DFT results

Q: What does r²SCAN give for V3Ta3Se4 (Amm2) (remark: doubtful: it includes the strain energy of another functional's geometry)?
A: The E_mix (ref. Ta3Se2 and V3Se2, both I4/mmm) is 19.46 meV/atom.